DFT results

Zr2RhAu3 [P4mm] by r²SCAN, harmonic => r2SCAN frequency of the lowest optical mode at Γ (negative values denote imaginary frequencies) 66 cm^-1, r2SCAN maximum zone-center phonon frequency without the nonanalytic correction 207 cm^-1, softest cell-doubling zone-boundary phonon in r2SCAN (imaginary frequencies given as negative) 18 cm^-1, r2SCAN most negative phonon frequency (0 if no imaginary modes) 0 cm^-1, highest r2SCAN phonon frequency 226 cm^-1, r²SCAN mean phonon frequency 118 cm^-1
Hf3ZnO [Cmcm] by r²SCAN, harmonic => r2SCAN frequency of the lowest optical mode at Γ (negative values denote imaginary frequencies) 80 cm^-1, r2SCAN maximum zone-center phonon frequency without the nonanalytic correction 433 cm^-1, softest cell-doubling zone-boundary phonon in r2SCAN (imaginary frequencies given as negative) 44 cm^-1, r2SCAN most negative phonon frequency (0 if no imaginary modes) 0 cm^-1, highest r2SCAN phonon frequency 433 cm^-1, r²SCAN mean phonon frequency 186 cm^-1
magnesium nitride chloride [R-3m] by r²SCAN, harmonic => r2SCAN frequency of the lowest optical mode at Γ (negative values denote imaginary frequencies) 90 cm^-1, r2SCAN maximum zone-center phonon frequency without the nonanalytic correction 485 cm^-1, softest cell-doubling zone-boundary phonon in r2SCAN (imaginary frequencies given as negative) 68 cm^-1, r2SCAN most negative phonon frequency (0 if no imaginary modes) 0 cm^-1, highest r2SCAN phonon frequency 639 cm^-1, r²SCAN mean phonon frequency 308 cm^-1
YNbGe [P4/nmm] by r²SCAN, harmonic => r2SCAN frequency of the lowest optical mode at Γ (negative values denote imaginary frequencies) 115 cm^-1, r2SCAN maximum zone-center phonon frequency without the nonanalytic correction 260 cm^-1, softest cell-doubling zone-boundary phonon in r2SCAN (imaginary frequencies given as negative) 55 cm^-1, r2SCAN most negative phonon frequency (0 if no imaginary modes) 0 cm^-1, highest r2SCAN phonon frequency 260 cm^-1, r²SCAN mean phonon frequency 167 cm^-1
Ti4MoC4N [P63/mmc] by r²SCAN, harmonic => r2SCAN frequency of the lowest optical mode at Γ (negative values denote imaginary frequencies) 73 cm^-1, r2SCAN maximum zone-center phonon frequency without the nonanalytic correction 742 cm^-1, softest cell-doubling zone-boundary phonon in r2SCAN (imaginary frequencies given as negative) 39 cm^-1, r2SCAN most negative phonon frequency (0 if no imaginary modes) 0 cm^-1, highest r2SCAN phonon frequency 742 cm^-1, r²SCAN mean phonon frequency 435 cm^-1
CaSc2H7 [I4/mmm] by r²SCAN, harmonic => r2SCAN frequency of the lowest optical mode at Γ (negative values denote imaginary frequencies) 111 cm^-1, r2SCAN maximum zone-center phonon frequency without the nonanalytic correction 1383 cm^-1, softest cell-doubling zone-boundary phonon in r2SCAN (imaginary frequencies given as negative) -165 cm^-1, r2SCAN most negative phonon frequency (0 if no imaginary modes) -165 cm^-1, highest r2SCAN phonon frequency 1476 cm^-1
Cu2InBS4 [I-42m] by r²SCAN, harmonic => r2SCAN frequency of the lowest optical mode at Γ (negative values denote imaginary frequencies) 74 cm^-1, r2SCAN maximum zone-center phonon frequency without the nonanalytic correction 631 cm^-1, softest cell-doubling zone-boundary phonon in r2SCAN (imaginary frequencies given as negative) 61 cm^-1, r2SCAN most negative phonon frequency (0 if no imaginary modes) 0 cm^-1, highest r2SCAN phonon frequency 650 cm^-1, r²SCAN mean phonon frequency 261 cm^-1
Y2PtSi2 [C2/m] by r²SCAN, harmonic => r2SCAN frequency of the lowest optical mode at Γ (negative values denote imaginary frequencies) 60 cm^-1, r2SCAN maximum zone-center phonon frequency without the nonanalytic correction 354 cm^-1, softest cell-doubling zone-boundary phonon in r2SCAN (imaginary frequencies given as negative) 38 cm^-1, r2SCAN most negative phonon frequency (0 if no imaginary modes) 0 cm^-1, highest r2SCAN phonon frequency 371 cm^-1, r²SCAN mean phonon frequency 182 cm^-1